Calculated properties

## Fe3Al [Fm-3m], Sc substituting for Al, 1 in 8
PBEsol+DMFT results
maximum PM-phase persistent d-shell moment: 2.313 μ_B
largest instantaneous d-shell magnetic moment: 2.609 μ_B

## intermetallic Sc3Co2RhPt6 [C2/m, monoclinic]
PBEsol results
volume per atom: 14.7 Å³ per atom

## Cu2HgSiSe2Te2 [Aem2, orthorhombic]
PBEsol results
volume per atom: 24.8 Å³ per atom

## TiCuAl [Imma], Ga substituting for Al, 1 in 12
r2SCAN results
ΔE_sub: -0.01 eV